Simulation summary

HSE06+SOC gives Sb4SiTe7 [P-3m1] a undoped carriers of each sign (300 K) of 1.8e+17 per cm³, a undoped carriers of each sign (600 K) of 2.8e+18 per cm³ and a undoped carriers of each sign (900 K) of 1.4e+19 per cm³.

HSE gives KNdTe2 [R-3m] a undoped carriers of each sign (900 K) of 1.1e+15 per cm³.